MACE-MPA-0 (machine-learned potential) run on Ga4BP4Sb [R3m] finished: modulus of rigidity (Hill average) = 29.68 GPa, polycrystalline Young's modulus (Hill) = 78.63 GPa, C11 = 103.9 GPa, C12 = 47.44 GPa, C13 = 58.51 GPa, C33 = 151.8 GPa
MACE-MPA-0 (machine-learned potential) run on HfTaNb [P3m1] finished: modulus of rigidity (Hill average) = 29.84 GPa, polycrystalline Young's modulus (Hill) = 83.59 GPa, C11 = 176.3 GPa, C12 = 127.8 GPa, C13 = 114.7 GPa, C33 = 197.1 GPa
BEEF-vdW run on MgPbSnTe3 [P3m1] finished: modulus of rigidity (Hill average) = 20.96 GPa, polycrystalline Young's modulus (Hill) = 53.23 GPa, C11 = 63.86 GPa, C12 = 24.28 GPa, C13 = 27.59 GPa
PET-OMat-S (machine-learned potential) run on BaPtP6 [C2/m] finished: modulus of rigidity (Hill average) = 25.34 GPa, polycrystalline Young's modulus (Hill) = 64.00 GPa, Hill-averaged Poisson ratio = 0.263, polycrystalline longitudinal elastic wave velocity vl = 4.145 km s⁻¹, transverse sound velocity vt of the polycrystalline aggregate = 2.351 km s⁻¹, Debye temperature from elastic wave velocities = 271.8 K
PET-MAD-S 1.6 (machine-learned potential) run on Ti3TaAl2C2 [P-3m1] finished: modulus of rigidity (Hill average) = 112.2 GPa, polycrystalline Young's modulus (Hill) = 266.9 GPa, C11 = 291.9 GPa, C12 = 61.76 GPa, C13 = 81.10 GPa, C33 = 257.6 GPa
HISS run on Ca8Rh [Fm-3m] finished: modulus of rigidity (Hill average) = 8.82 GPa, polycrystalline Young's modulus (Hill) = 22.75 GPa, C11 = 24.26 GPa, C12 = 14.96 GPa, C44 = 13.51 GPa, Hill-averaged Poisson ratio = 0.290
rev-vdW-DF2 run on Ag2TeBr6 [R-3] finished: modulus of rigidity (Hill average) = 7.59 GPa, polycrystalline Young's modulus (Hill) = 19.97 GPa, C11 = 34.58 GPa, C12 = 16.95 GPa, C13 = 10.99 GPa
SevenNet-0 (machine-learned potential) run on TaTiPt10 [Pmmm] finished: modulus of rigidity (Hill average) = 32.53 GPa, polycrystalline Young's modulus (Hill) = 92.95 GPa, Hill-averaged Poisson ratio = 0.429, polycrystalline longitudinal elastic wave velocity vl = 3.693 km s⁻¹, transverse sound velocity vt of the polycrystalline aggregate = 1.305 km s⁻¹, Debye temperature from elastic wave velocities = 176.0 K
PET-MAD-S 1.6 (machine-learned potential) run on Sr2Au6Sn [Fm-3m] finished: modulus of rigidity (Hill average) = 10.34 GPa, polycrystalline Young's modulus (Hill) = 29.50 GPa, C11 = 102.0 GPa, C12 = 50.19 GPa, C44 = 4.96 GPa, Hill-averaged Poisson ratio = 0.427
PET-OMAD-S (machine-learned potential) run on In3Bi3Te5Se [Cm] finished: modulus of rigidity (Hill average) = 12.24 GPa, polycrystalline Young's modulus (Hill) = 32.30 GPa, Hill-averaged Poisson ratio = 0.320, polycrystalline longitudinal elastic wave velocity vl = 2.512 km s⁻¹, transverse sound velocity vt of the polycrystalline aggregate = 1.293 km s⁻¹, Debye temperature from elastic wave velocities = 135.9 K
MACE-MPA-0 (machine-learned potential) run on Be2C3 [Pnnm] (remark: doubtful: it relaxed to a cell whose proportions differ from the given one's by over 8%) finished: modulus of rigidity (Hill average) = 76.86 GPa, polycrystalline Young's modulus (Hill) = 194.0 GPa, Hill-averaged Poisson ratio = 0.262, polycrystalline longitudinal elastic wave velocity vl = 10.45 km s⁻¹, transverse sound velocity vt of the polycrystalline aggregate = 5.932 km s⁻¹, Debye temperature from elastic wave velocities = 972.9 K
MACE-MPA-0 (machine-learned potential) run on Fe2PtPdNi4 [Pmm2] finished: modulus of rigidity (Hill average) = 90.70 GPa, polycrystalline Young's modulus (Hill) = 236.3 GPa, Hill-averaged Poisson ratio = 0.303, polycrystalline longitudinal elastic wave velocity vl = 5.454 km s⁻¹, transverse sound velocity vt of the polycrystalline aggregate = 2.901 km s⁻¹, Debye temperature from elastic wave velocities = 416.0 K
PET-OMat-S (machine-learned potential) run on Fe4Pd4Co5 [I4/m] finished: modulus of rigidity (Hill average) = 56.78 GPa, polycrystalline Young's modulus (Hill) = 152.9 GPa, C11 = 219.8 GPa, C12 = 129.1 GPa, C13 = 150.3 GPa, C33 = 191.2 GPa
PET-OMAD-S (machine-learned potential) run on Pd2Si3 [P63/mmc], on the lattice of Pd2Ge3 finished: modulus of rigidity (Hill average) = 28.50 GPa, polycrystalline Young's modulus (Hill) = 77.27 GPa, C11 = 128.0 GPa, C12 = 72.38 GPa, C13 = 61.51 GPa, C33 = 157.9 GPa
MACE-MPA-0 (machine-learned potential) run on W4Ni3 [P6/mmm] finished: modulus of rigidity (Hill average) = 105.8 GPa, polycrystalline Young's modulus (Hill) = 281.7 GPa, C11 = 424.4 GPa, C12 = 196.5 GPa, C13 = 185.5 GPa, C33 = 531.8 GPa
MACE-MPA-0 (machine-learned potential) run on ordered Mg0.6Hg0.4Se0.4Te0.6 [Imm2] finished: modulus of rigidity (Hill average) = 13.07 GPa, polycrystalline Young's modulus (Hill) = 34.82 GPa, Hill-averaged Poisson ratio = 0.332, polycrystalline longitudinal elastic wave velocity vl = 3.196 km s⁻¹, transverse sound velocity vt of the polycrystalline aggregate = 1.603 km s⁻¹, Debye temperature from elastic wave velocities = 166.7 K
PET-OMAD-S (machine-learned potential) run on MgSbTe2I [C2/m] finished: modulus of rigidity (Hill average) = 14.09 GPa, polycrystalline Young's modulus (Hill) = 35.18 GPa, Hill-averaged Poisson ratio = 0.249, polycrystalline longitudinal elastic wave velocity vl = 2.761 km s⁻¹, transverse sound velocity vt of the polycrystalline aggregate = 1.597 km s⁻¹, Debye temperature from elastic wave velocities = 166.6 K
SevenNet-l3i5 (machine-learned potential) run on Cs2CaSnO4 [P2/m] finished: modulus of rigidity (Hill average) = 36.71 GPa, polycrystalline Young's modulus (Hill) = 93.95 GPa, Hill-averaged Poisson ratio = 0.280, polycrystalline longitudinal elastic wave velocity vl = 4.624 km s⁻¹, transverse sound velocity vt of the polycrystalline aggregate = 2.557 km s⁻¹, Debye temperature from elastic wave velocities = 323.3 K
PBEsol run on Sn3SSeTe [Cm] finished: modulus of rigidity (Hill average) = 29.85 GPa, polycrystalline Young's modulus (Hill) = 74.55 GPa, Hill-averaged Poisson ratio = 0.249, polycrystalline longitudinal elastic wave velocity vl = 3.818 km s⁻¹, transverse sound velocity vt of the polycrystalline aggregate = 2.208 km s⁻¹, Debye temperature from elastic wave velocities = 243.6 K
PET-MAD-S 1.6 (machine-learned potential) run on ordered In0.75Ga0.25Sb [P4/mmm] finished: modulus of rigidity (Hill average) = 25.67 GPa, polycrystalline Young's modulus (Hill) = 66.27 GPa, C11 = 85.49 GPa, C12 = 54.47 GPa, C13 = 18.46 GPa, C33 = 121.7 GPa
PET-OMat-S (machine-learned potential) run on V2FePtNi4Pd4 [P1] finished: modulus of rigidity (Hill average) = 83.00 GPa, polycrystalline Young's modulus (Hill) = 215.1 GPa, Hill-averaged Poisson ratio = 0.296, polycrystalline longitudinal elastic wave velocity vl = 5.207 km s⁻¹, transverse sound velocity vt of the polycrystalline aggregate = 2.804 km s⁻¹, Debye temperature from elastic wave velocities = 393.5 K
PET-OMat-S (machine-learned potential) run on Ti3Ag2 [I4/mmm] finished: modulus of rigidity (Hill average) = 31.41 GPa, polycrystalline Young's modulus (Hill) = 85.55 GPa, C11 = 118.9 GPa, C12 = 100.3 GPa, C13 = 96.18 GPa, C33 = 108.8 GPa
PET-OMAD-S (machine-learned potential) run on Sc5HfN6 [C2/m] finished: modulus of rigidity (Hill average) = 173.0 GPa, polycrystalline Young's modulus (Hill) = 402.7 GPa, Hill-averaged Poisson ratio = 0.164, polycrystalline longitudinal elastic wave velocity vl = 8.432 km s⁻¹, transverse sound velocity vt of the polycrystalline aggregate = 5.347 km s⁻¹, Debye temperature from elastic wave velocities = 783.9 K
PET-OMAD-S (machine-learned potential) run on SnGe4C [Cm] finished: modulus of rigidity (Hill average) = 39.44 GPa, polycrystalline Young's modulus (Hill) = 101.3 GPa, Hill-averaged Poisson ratio = 0.284, HV (empirical estimate) = 5.955 GPa, polycrystalline longitudinal elastic wave velocity vl = 4.749 km s⁻¹, transverse sound velocity vt of the polycrystalline aggregate = 2.607 km s⁻¹